Calculated properties

| compound | symmetry | functional | result | observed |
|---|---|---|---|---|
| AgSeCl₄ | C2/c, #15 | HSE06 hybrid DFT | calculated smallest direct gap 1.24 eV | - |
| KH5 | Imm2 | r2SCAN meta-GGA | calculated smallest direct gap 3.88 eV | - |
| PtMgCa₂O₆ | C2/m, #12 | HSE06 hybrid DFT | calculated smallest direct gap 0.56 eV | - |
| orthorhombic SiAs₂ | Pbam, #55 | HSE06 hybrid DFT | calculated smallest direct gap 1.63 eV; calculated Eg (with SOC) 1.50 eV | - |
| PtCs₂TeO₆ | P-3m1, #164 | HSE06 hybrid DFT | calculated smallest direct gap 4.80 eV; calculated Eg (with SOC) 4.40 eV; calculated direct gap Eg,dir with spin-orbit coupling included 4.60 eV | - |
| Ba3Al4O9 | P-1 | HSE06 hybrid DFT | calculated smallest direct gap 5.53 eV; calculated Eg (with SOC) 5.41 eV | - |
| WMgSr₂O₆ | C2/m, #12 | HSE06 hybrid DFT | calculated smallest direct gap 4.49 eV; calculated Eg (with SOC) 4.46 eV; calculated direct gap Eg,dir with spin-orbit coupling included 4.47 eV | WMgSr2O6 (I4/m): optical gap = 3.6 eV (onset of absorption, approximate) |
| C17H15BrO2 | P21 | HSE06 hybrid DFT | calculated smallest direct gap 2.72 eV; calculated Eg (with SOC) 2.72 eV | - |